DFT results

At the r2SCAN+rVV10 level, thortveitite-type indium digermanate shows a density ρ of 5.71 g cm⁻³, an energy above the convex hull of competing phases of 33 meV per atom and an energy of cohesion of 4.92 eV/atom.
According to r²SCAN, Mn$_3$Co$_3$Ga$_2$ (#115) has a density ρ of 8.24 g cm⁻³, an energy above the convex hull of competing phases of 3 meV per atom, an energy of cohesion of 3.93 eV/atom and a density of states at the Fermi level of 0.28 per eV per atom.
According to r²SCAN, CaSc$_4$O$_6$ (#12) (spin-orbit: if heavy) has a ρ$_{el}$-ph (T = 300 K, lowest-resistivity direction) of 30.34 uOhm cm, a ratio of the resistivity along the least conductive direction to that along the most conductive of 1.41, a Ziman resistivity ρ$_e$-ph at T = 77 K (r²SCAN plus SOC correction, if any) of 1.92 uOhm cm, a phonon-limited TCR at 300 K (r2SCAN, including any SOC correction) of 0.449 % per K, a Drude relaxation time at 300 K (r2SCAN, with any spin-orbit correction) of 8.2 fs and a Drude plasma frequency from r2SCAN, SOC-corrected where applicable of 3.98 eV.
According to r²SCAN, Pt$_2$AuZn$_4$ (#166) has a shear modulus of 36 GPa and an E of 101 GPa.